Computed values

Hf2CN4 (P-3m1)
functional: optB88-vdW
lowest optical phonon frequency at Γ (imaginary shown as negative): 115.2 cm⁻¹

ordered InAs0.25Sb0.75 (C2/m)
functional: PET-OMat-S (machine-learned potential)
lowest optical phonon frequency at Γ (imaginary shown as negative): 37.26 cm⁻¹

Ti2NbCo3 (Imma)
functional: DFT (PBEsol)
lowest optical phonon frequency at Γ (imaginary shown as negative): -26.47 cm⁻¹

Co2Pd3Ni4 (C2/m)
functional: DFT (PBEsol)
lowest optical phonon frequency at Γ (imaginary shown as negative): 134.5 cm⁻¹

Ru2NiCuAl4 (I4mm)
functional: DFT (PBEsol)
lowest optical phonon frequency at Γ (imaginary shown as negative): 148.8 cm⁻¹

HfTiNbSi6 (Imm2)
functional: DFT (PBEsol)
lowest optical phonon frequency at Γ (imaginary shown as negative): 107.8 cm⁻¹

Y2ScZn (P4mm)
functional: DFT (PBEsol)
lowest optical phonon frequency at Γ (imaginary shown as negative): 101.9 cm⁻¹

cesium silver iron chloride double perovskite
functional: MACE-MPA-0 (machine-learned potential)
remark: not the ground state
lowest optical phonon frequency at Γ (imaginary shown as negative): 51.88 cm⁻¹

CoNiCu2 (P3m1)
functional: DFT (PBEsol)
lowest optical phonon frequency at Γ (imaginary shown as negative): 91.86 cm⁻¹

Na2Pb2S3 (C2/m)
functional: MACE-MPA-0 (machine-learned potential)
lowest optical phonon frequency at Γ (imaginary shown as negative): 41.45 cm⁻¹

Pd5Ni7 (C2/m)
functional: DFT (PBEsol)
lowest optical phonon frequency at Γ (imaginary shown as negative): 66.65 cm⁻¹

Cd2Zn3S2Se3 (Imm2)
functional: Stillinger-Weber (force field)
lowest optical phonon frequency at Γ (imaginary shown as negative): 50.64 cm⁻¹